With r²SCAN, we obtain for Ru$_2$Si in Pnma a net magnetic moment μ of 0.00 Bohr magnetons per atom. Calculations on HgAl2S4 in I-4 with DD-RSH-CAM with spin-orbit coupling yield a theoretical excess of the smallest direct bandgap over the fundamental bandgap at the DD-RSH-CAM level of 0.09 eV. With G0W0@r2SCAN, we obtain for NaH2BS3O12 in P1 a theoretical minimum direct gap minus fundamental gap from G0W0, excluding exciton binding of 0.15 eV. With r²SCAN, we obtain for Ag$_5$Sc$_6$Li$_3$Si$_4$ in P-62m an enthalpy of formation of -0.45 eV per atom. With r²SCAN, we obtain for EuRhSb in Pnma a shear modulus of 36 GPa and a Young's modulus of 95 GPa. With r²SCAN, we obtain for BeO (beryllia) in P6$_3$mc a density ρ of 3.03 g/cm³, a decomposition energy (negative if stable) of -2960 meV/atom and a cohesive energy of 6.29 eV per atom. Experiment gives BeO (hexagonal, P63mc) a cohesive energy of 6.07 eV per atom (atomization enthalpy at 298 K, thermochemical cycle). Experiment gives BeO (wurtzite, P63mc) a density of 3.01 g/cm³ (X-ray density). With r2SCAN+rVV10, we obtain for α-titanium(III) chloride a theoretical E$_g$^dir of 0.58 eV. Calculations on MnNiK$_2$Cl$_6$ in P2$_1$/c with r2SCAN+U yield an enthalpy of formation of -1.70 eV per atom. With r²SCAN, we obtain for VTiH$_4$ in I4$_1$/amd an atomic volume of 6.8 Å^3/atom. Calculations on MnTa$_2$O$_6$ (manganese tantalate) in P-31m with r2SCAN+U yield an enthalpy of formation of -2.94 eV per atom. With r²SCAN, we obtain for PtNiCo$_4$ in C2 a density ρ of 11.67 g/cm³, a cohesive energy of 4.90 eV per atom and an electronic density of states at the Fermi level N(E$_F$) of 0.931 per eV per atom. Calculations on Zr$_7$Y$_3$Si$_8$ in P1 with r²SCAN (remark: metallic, and in good metals electrons carry most of the heat) yield an average sound velocity v$_m$ of 4.23 km/s, a maximum speed of sound in any direction of 6.86 km/s, a minimum sound velocity over all directions of 3.35 km/s, a Z$_{ac}$ (polycrystalline) of 34.3 MRayl and an amorphous limit of the lattice thermal conductivity at 300 K from the Cahill model of 0.93 W m-1 K-1.